Computed values

r2SCAN run on ScAcO3 (R-3c, no. 167) finished: calculated Kane energy of the transition across the least direct gap = 0.11 eV
r2SCAN run on Ac2Hg3Ga5 (P-4m2) finished: calculated band gap = 0.0 eV
PBEsol run on Li2Y3O5 (C2/m, no. 12) finished: volume = 12 Å³ per atom
HSE06 run on PbTaF7 (P21/m, no. 11) finished: calculated band gap = 7.0 eV
a fit to the RPA's screening (on r²SCAN's bands) run on LiGaTeCl2 (Pmn21, no. 31) finished: inverse range of the screening = 1.15 Å⁻¹
r2SCAN run on MgRhBi (F-43m, no. 216) finished: net moment = 0.0 μB per atom
PBE run on TiH2 (P63mc) finished: net moment = 0.0 μB per atom
r2SCAN run on KAcO2 (R-3m, no. 166) finished: highest vibration at Γ, without the longitudinal shift = 396 cm⁻¹, strongest Raman line between 120 and 400 cm⁻¹ = 275 cm⁻¹, scattering efficiency of the strongest Raman line between 120 and 400 cm⁻¹ = 132.0 10⁻⁹ per cm and steradian, scattering efficiency of all the Raman lines between 120 and 400 cm⁻¹, longitudinal ones aside = 135.3 10⁻⁹ per cm and steradian, share of the strongest Raman line between 120 and 400 cm⁻¹ in the spectrum's area = 98 %
r²SCAN+rVV10 run on Pb3I2Cl4 (P-3m1, no. 164) finished: net moment = 0.0 μB per atom
r²SCAN, harmonic run on ScNiSi3 (Cmmm), element: Ni finished: root-mean-square displacement of Ni along one axis at 298 K by r2SCAN = 0.065 Å
r²SCAN+rVV10 run on TlAsS2 (Cc, no. 9) finished: energy of formation = -0.3 eV per atom
PBE run on Mg4AlB (P6/mmm, no. 191) finished: density = 1.88 g/cm³, energy above competing phases = 380 meV/atom, cohesive energy = 2.27 eV/atom, states at Fermi level = 0.43 per eV per atom